First-principles data

[GGA-PBEsol] (101)-oriented alpha-cristobalite SiO2 with 4.9 Q3 Si-OH surface sites per nm², band of the rock of CH3 bonded to N (mixed with the antisymmetric N-C stretch of CH3 bonded to N; bend of OH bonded to Si; the 2nd highest in wavenumber of 3 such; 10 modes per cell) at the reacting site after the step O-SiMe3* + Sn(NMe2)4 → O-Sn(NMe2)3* + SiMe3(NMe2) (earlier: SiMe3(NMe2) binds at O-H and loses NMe2 as HNMe2), slab model with a cell area of 1.6 nm² (remark: such values missed their lab check in r2SCAN+rVV10; the product may have lower forms): intensity-weighted average harmonic wavenumber = 1092 cm^-1